Simulation summary

r²SCAN run on 4H-silicon carbide, silicon-site magnesium next to silicon-site magnesium, both on k sites of Si, spin moment 2 μB in charge state -2 and 1 μB in charge state -3 (remark: the spin is unsure; the pair isn't bound at some charges; such energies were too low in their lab check) finished: classical (Franck-Condon) emission energy for radiative electron capture at charge -2 = 1.23 eV, vertical photoionization energy for electron emission from charge state -3 = 1.55 eV, vertical emission energy for radiative capture of a hole by the defect in charge state -3 = 1.06 eV, vertical photoionisation energy for hole release from charge state -2 = 1.38 eV
PBEsol on r2SCAN geometries run on Ti2AlN (P6_3/mmc, hexagonal), beryllium at an interstitial site (remark: not checked against measurements) finished: dissolution energy of Be, referenced to bulk Be = 1.17 eV
PBEsol ΔSCF on HSE06 geometries run on SiO2 on the polar planes of SiC (4H polytype), C atom (bonded to 3 Si at 1.77 to 1.78 Å; 2.1 Å from the defect's centre; 5.7 Å into the 4H-SiC from the interface at the C face (000-1) of 4H-SiC) (the lower in binding energy of 2 such) at a Si vacancy (charge -3; spin moment 1 μB; 6.4 Å into the 4H-SiC from the interface at the C face (000-1) of 4H-SiC) in a stack (remark: atoms' shifts narrowly missed their lab check; one small model of the interface) finished: initial-state part of the defect-induced C 1s BE shift (same atom, with vs. without the defect) = -2.41 eV, ΔEB^final(C 1s), screening term only, vs. the same atom without the defect = -0.42 eV
r2SCAN+rVV10//rev-vdW-DF2 run on SiClI(ads) → SiCl(ads) + I(ads) on CoSi2(110) with mixed Co/Si termination (remark: the same calculation in rev-vdW-DF2 missed its lab check) finished: activation energy (Ea) relative to the adsorbed reactant state = 0.29 eV
B2GP-PLYP-D3(BJ)//ωB97X-D3(BJ) run on gas-phase dissociative ionization e⁻ + TiCl3(hfac) → TiCl2(hfac)⁺ + Cl + 2 e⁻, hfac: hexafluoroacetylacetonato (remark: not checked against measurements) finished: reaction threshold energy from thermochemistry at 0 K = 10.88 eV
HSE06 ΔSCF on r2SCAN geometries run on non-crystalline In–Ga–Zn oxide with [In]:[Ga]:[Zn] = 3:2:1, O atom (neighbours Ga at 1.80 Å (which has 4 O), Ga at 1.89 Å (3 O), Zn at 1.94 Å (4 O); 3.0 Å from the defect) at an O vacancy (charge 0; the missing O was bonded to 1 In, 1 Ga and 1 Zn; nearest metals Zn at 1.5 Å, Ga at 1.7 Å, In at 2.5 Å, In at 3.1 Å and Ga at 3.4 Å) (remark: not checked against measurements; a learned potential made the glass) finished: O 1s chemical shift in binding energy, referenced to the average of all O sites in the defect-free film = 0.15 eV
B3LYP-D4/C-PCM run on transition state 2 of the Si(NH2)3-NH2 + HF2⁻ reaction in water (Si-N cleavage, silicon nitride cluster model), 6 further explicit waters, etchant at 1 mol/L, associative path; at this point: Si-N breaks finished: silicon–nitrogen separation along the bond to the leaving group = 2.989 Å, magnitude of the unstable-mode frequency = 105 cm-1
rev-vdW-DF2 run on CCCHCO adsorbed on Rh(100) finished: d_min(C–Rh), adsorbate C to surface Rh = 2.00 Å, maximum C-C bond length within the adsorbate = 1.50 Å, C–H bond length in the adsorbate = 1.10 Å, C–O bond length in the adsorbate = 1.23 Å
ωB97M-V//r2SCAN+rVV10 run on (10-14) NiCl2 with one additional NiCl2 unit, reaction Ni(THF)* + 2 Cl* → NiCl2(THF)(g) at the added Ni atom (originally bonded to 4 Cl), A = 1.44 nm² per surface cell (remark: not checked against measurements) finished: etch product desorption energy = 1.90 eV
harmonic transition-state theory on optB88-vdW//rev-vdW-DF2 run on CH3CH2OH(a) → CH3CHOH(a) + H(a) on the Mo(110) surface with a preadsorbed chlorine density of 8.9 atoms/nm², lateral cell area: 1.12 nm² (remark: the same calculation in rev-vdW-DF2 missed its lab check on clean surfaces' barriers; the layer rearranges into a higher form than its reference, and a lower one may exist; only an estimate, as no saddle converged) finished: 200 °C forward rate constant, log10(k/s⁻¹) = -3.7, 300 °C forward rate constant, log10(k/s⁻¹) = -1.3, 400 °C forward rate constant, log10(k/s⁻¹) = 0.4, log10 of the reactive sticking probability at 300 °C, assuming no blocking by the layer = -14.0
HSE06 run on a Si dangling bond (backed by two O and one Si) near the interface of SiO2 on Si0.75Ge0.25(110) strained to Si, 1.4 Å into the amorphous SiO2 from interface 1, total charge 0, reaction: Si-H + HCl → Si-Cl + H2 (remark: one path at one site in one model; the products have a lower arrangement; not checked against measurements) finished: energy of the final state with respect to the neutral passivated site alone and a free HCl molecule = 0.25 eV
PBEsol run on ZrO2:C in the monoclinic P21/c phase, C on 3.12% of the anion sublattice, compensating V_O on 3.12% of sites, no external stress, supercell composition Zr32C2O60 (remark: not checked against measurements) finished: calculated band gap (counting any defect levels) = 2.32 eV